Q: What does DFT-r2SCAN give for Ta12Re4CuS4 (P-42m)?
A: The density ρ is 14.71 g/cm³, the energy relative to the most stable decomposition products is 170 meV per atom, the cohesive energy is 7.13 eV atom⁻¹ and the density of states at the Fermi level is 0.71 per eV per atom.

Task: estimate the DFT-r2SCAN result for K2Ti2O5 (C2/m).
Answer: density ρ 2.73 g/cm³, energy relative to the most stable decomposition products 24 meV per atom and cohesive energy 5.70 eV atom⁻¹

Q: What does r2SCAN+U give for Cr3MoO6 (R3)?
A: The density ρ is 5.63 g/cm³ and the energy relative to the most stable decomposition products is 15 meV per atom.

Task: estimate the DFT-r2SCAN result for EuAg3MgIr3(SO4)8 (C2/m).
Answer: density ρ 5.07 g/cm³, energy relative to the most stable decomposition products 25 meV per atom and cohesive energy 4.46 eV atom⁻¹

Task: estimate the r2SCAN+rVV10 result for ordered MoTe1.5Se0.5 (P3m1).
Answer: density ρ 7.44 g/cm³, energy relative to the most stable decomposition products 21 meV per atom and cohesive energy 4.10 eV atom⁻¹

Task: estimate the r2SCAN+rVV10 result for ZnSc2Se4 (P6_3mc).
Answer: density ρ 4.76 g/cm³, energy relative to the most stable decomposition products 24 meV per atom and cohesive energy 4.61 eV atom⁻¹

Q: What does optB86b-vdW give for CsLiAl4Sb2Te4 (Imm2)?
A: The density ρ is 4.35 g/cm³ and the energy relative to the most stable decomposition products is 26 meV per atom.

Task: estimate the r2SCAN+rVV10 result for AsS2 (C2221).
Answer: density ρ 2.90 g/cm³, energy relative to the most stable decomposition products 159 meV per atom and cohesive energy 3.06 eV atom⁻¹